| Formula | Symmetry | Case | experiment | Functional | Remark | Electron work function [eV] |
|---|---|---|---|---|---|---|
| Ti4Co5Cu | P4/mmm | (101) surface, 8.7 Å film | - | r²SCAN | doubtful | 3.72 |
| ZrSnS2Te2 | - | bromine substitutional on sulfur (next to 2 Sn and 1 Zr) in a sheet, 1 out of 12 | - | SOGGA | doubtful | 5.07 |
| RhBi2 | P21/c | (010) surface, 3.4 Å film | - | GGA-PBEsol | - | 4.35 |
| (11-20)-oriented hcp Ni surface | - | thickness t = 7.3 Å | Ni (Fm-3m): work function 5.03 eV (Richardson plot, bulk metal, thermionic emission) | r²SCAN | - | 4.18 |
| Ba4Mg3Ag | P4/mmm | (110) surface, 11.9 Å film | - | HSE | - | 2.41 |
| (10-10)-oriented ordered CaMg1.5Zn0.5 surface | P6_3/mmc | thickness t = 10.6 Å | - | HSE | - | 3.19 |
| Cu2Sb2Se5 | - | neutral antisite selenium on the copper sublattice in a sheet, supercell of 36 atoms | - | HISS | doubtful | 6.15 |
| L12 Pt3In | Pm-3m | (311) surface, 6.0 Å film | - | r2SCAN+SOC | - | 4.92 |
| (110)-oriented Y5Te surface | P4/mmm | thickness t = 10.7 Å | - | r²SCAN | - | 2.89 |
| (010)-oriented CoCrP2 surface | Pmc2_1 | thickness t = 11.5 Å | - | r2SCAN+rVV10 | - | 4.04 |
| (110)-oriented MgHfZrZn surface | P4mm | thickness t = 10.9 Å | - | HSE | - | 3.81 |
| CaAu2In | P63/mmc | (10-10) surface, 12.2 Å film | - | v2-sregTM | - | 3.54 |
| (100)-oriented PtPd4Bi surface | C2/m | thickness t = 9.3 Å | - | HSE | - | 4.85 |
| Ca3Ga4Si2 | - | (110)-oriented slab, film thickness ~8 Å, plane indexed on the ordered lattice, Li replacing the outermost Ca atoms | - | r²SCAN | - | 3.99 |
| (001)-oriented TaAsTe surface | Immm | thickness t = 12.9 Å | - | r2SCAN+SOC | - | 4.84 |
| (10-10)-oriented Ca4RhAg3 surface | R-3m | thickness t = 5.8 Å | - | r²SCAN | - | 2.92 |